DFT results

Si DB with Si_2O backbonding near the interface of HfO2/SiO2/Si(001), 0.6 Å into the Si from interface 1, the upper (001) face of Si against SiO2, total charge 0, reaction: Si• + HF → Si-F + H by RPBE + transition-state theory with a kT/h prefactor (remark: one path at one site in one model; the released atom ends up bonded, not free; not checked against measurements) -> log10(k_forward [s⁻¹]), ZPE included, at 125 °C -6.4, log10(k_forward [s⁻¹]), ZPE included, at 400 °C 1.7, zero-point-corrected log10 of the reverse reaction rate in s⁻¹ at 125 °C -4.0, zero-point-corrected log10 of the reverse reaction rate in s⁻¹ at 400 °C 3.1